At the LDA level, I substituting for S (site 3 of 3) in a sheet of Zr4S7Se (1 in 21) (remark: doubtful) shows a work function of 5.3 eV. At the HSE06 level, Sr-site K in SrAg2S2 (space group Fddd, orthorhombic) (site fraction 1/6) shows a computed widest gap near the Fermi level of 2.754 eV and a computed gap between filled and empty levels of 0.000 eV. At the r²SCAN level, Ti-site Zn in perovskite Ti3AlC (site fraction 1/24) shows a substitution energy of 1.7 eV. At the r²SCAN level, Mn3AlB4 (space group Pmmm, orthorhombic) shows a density of states within about 0.4 eV of the Fermi level of 0.515 states/eV per atom and a spin polarisation near the Fermi level of 0.39 %. At the HISS level, the (10-11) surface plane of CoAs2O6 (space group P-31m, trigonal) (6.1-Å-thick slab) (remark: not the ground state) shows a computed band gap of 4.9 eV. According to r²SCAN, a neutral vacant Al site in GaAl6BN8 (space group F-43m, cubic) (32-atom supercell) has a computed widest gap near the Fermi level of 1.620 eV and a computed gap between filled and empty levels of 0.148 eV. According to r²SCAN, Zn-site Au in ZrZnInAl (space group Pmmm, orthorhombic) (site fraction 1/8) has a density of states within about 0.4 eV of the Fermi level of 0.265 states/eV per atom. According to BEEF-vdW, a neutral vacant O site (3-fold site) in BaTi2Nb2O6 (space group P4/mmm, tetragonal) (pure-element reservoirs, 33-atom supercell) (remark: doubtful: it includes the strain energy of another functional's geometry) has a formation energy of 5.7 eV.